DFT results

compound & case & theory & remark & result \\
\hline
Al(C$_{2}$H$_{5}$)F$_{2}$ adsorbed on Al-terminated γ-TiAl(110) & - & r2SCAN+rVV10//rev-vdW-DF2 & the same calculation in rev-vdW-DF2 missed its lab check on binding energies; the slab's lower magnetic state isn't used & harmonic Gibbs free energy of adsorption at 10 Pa and 200 °C -0.88 eV; harmonic Gibbs free energy of adsorption at 10 Pa and 300 °C -0.60 eV; harmonic Gibbs free energy of adsorption at 10 Pa and 400 °C -0.33 eV \\
gas-phase reaction CHF3 → CF3 + H & - & r2SCAN-D4//PBE0-D3(BJ) & not checked against measurements & 298 K enthalpy of reaction 419.9 kJ/mol \\
BSG oxide with a 4:15 B-to-Si atomic ratio (simulation cell Si$_{30}$B$_{8}$O$_{72}$) & reaction B-O + NH3 → B-NH2 + H-O of one molecule with one B-O bond, at one 1.36 Å bond picked as typical, with the attacked B bonded to 3 O, and the leaving O to 1 B and 1 Si at an angle of 143° to the bond, at the transition state & r2SCAN+rVV10 & the glass is a bond-switching model & imaginary-mode wavenumber with the rest of the host held rigid 971 cm^-1; B···O separation of the attacked centre and the leaving atom 1.85 angstrom; B···N separation of the attacked centre and the guest molecule's N 1.52 angstrom; internuclear distance r from the transferred H to the N of the attacking molecule 1.37 angstrom; distance between the leaving O and the transferred H 1.15 angstrom \\
Cl-for-Si substitution at the (211) twin boundary in C11b MoSi$_{2}$ & most stable site, one solute atom per 0.85 nm² & r2SCAN meta-GGA & - & d$_{min}$(Cl-Mo) at the Cl solute 2.44 angstrom; d$_{min}$(Cl-Si) at the Cl solute 2.65 angstrom; net Bader charge of the Cl solute -0.67 e; Voronoi volume of the Cl solute 16.0 Å3 \\
slab model of the orthorhombic Pca21 HfO$_{2}$ (101) surface (free-standing, 8 cation layers) & polar axis c, with 1 × (NH2⁻ added on the positive face and H⁺ added on the negative face) per 36 Å² cell & r2SCAN+rVV10 & not checked against measurements & cation layer 1 effective coordination number (layers numbered from the +P face) 5.3; cation layer 2 effective coordination number (layers numbered from the +P face) 6.5; cation layer 3 effective coordination number (layers numbered from the +P face) 6.8; cation layer 4 effective coordination number (layers numbered from the +P face) 6.7; cation layer 5 effective coordination number (layers numbered from the +P face) 6.8; cation layer 6 effective coordination number (layers numbered from the +P face) 6.8 \\
aqueous deprotonation with ligand loss [Co(C$_{3}$H$_{3}$O$_{4}$)(H$_{2}$O)$_{5}$]⁺ → [Co(C$_{3}$H$_{2}$O$_{4}$)(H$_{2}$O)$_{4}$] + H$_{2}$O + H⁺ & ligand, in any protonation state: malonate & PBE0-D3(BJ)/SMD//B3LYP-D4 with 12 explicit outer waters & the same calculation in ωB97M-V/SMD missed its lab check; the method's mean absolute error on like measurements is 2.2 log units & acid ionization constant (pK_a) at 25 °C 0.1 \\
anosovite-type Ta$_{3}$N$_{5}$ & - & optB88-vdW//rev-vdW-DF2 & not checked against measurements & Gibbs formation energy at 200 °C under 1 bar N$_{2}$, from solid Ta, harmonic phonons -0.958 eV per atom; Gibbs formation energy at 300 °C under 1 bar N$_{2}$, from solid Ta, harmonic phonons -0.901 eV per atom; Gibbs formation energy at 400 °C under 1 bar N$_{2}$, from solid Ta, harmonic phonons -0.845 eV per atom \\
a-SiO$_{2}$ with an OH site density of 4.1 sites/nm² & reaction [C7H17NO2Si]H* + Hf(NMe2)4 → [C7H17NO2Si]Hf(NMe2)3* + HNMe2 (Hf(NMe2)4 = tetrakis(dimethylamido)hafnium) at a full inhibitor layer of (3-aminopropyl)triethoxysilane (bound by APTES + H* → SiC7H18NO2* + C2H6O; 1.4 per nm²), 1.45 nm² cell & rev-vdW-DF2//r2SCAN+rVV10 & not checked against measurements; a higher saddle may lie on the way; one patch of a glass that a learned potential made; the slab has a lower form & E$_{TS}$ relative to the separated reactants -0.17 eV; E$_{a}$ from the adsorbed state 0.43 eV \\